Formula & Space group & Theory & Remark & Mixing energy relative to TlPdF$_{3}$ and InPdF$_{3}$ in the Pm-3m structure [meV per atom] \\
\hline
F$_{6}$InPd$_{2}$Tl & Fm-3m, cubic & SCAN & doubtful: it includes the strain energy of another functional's geometry & -0.149 \\